Calculated properties

With r2SCAN meta-GGA, we obtain for Si on Ga's site with added H near the interface of Si3N4 on the polar faces of Al0.25Ga0.75N (in the Al0.25Ga0.75N layer, 3.2 Å from its metal-polar (0001) boundary with Si3N4 (interface 1)) (remark: one site in one model; shallow levels aren't counted; the passivant doesn't stay bonded at the defect; its depth differs with its charge) a stable defect charge at EF − EV = 0, with EV that of Al0.25Ga0.75N of 2 e and a stable defect charge state at EF = EC of Al0.25Ga0.75N of 0.00 e.
With r2SCAN meta-GGA, we obtain for near-interface V_Al, SiO2 on the polar faces of Al0.25Ga0.75N (0.6 Å into the Al0.25Ga0.75N from interface 1, the metal face, (0001), of Al0.25Ga0.75N against SiO2, at a site bonded to 3 N + 1 O) (remark: one site in one model; shallow levels aren't counted; the defect moves or rebonds away from this site; includes a wider rearrangement of the stack) a stable defect charge at EF − EV = 0, with EV that of Al0.25Ga0.75N of 3 e and a stable defect charge state at EF = EC of Al0.25Ga0.75N of -3 e.